compound & space group & method & volume [Å³ per atom] \\
\hline
Li4Hg3Sb & I4/mmm & r2SCAN+rVV10 & 19 \\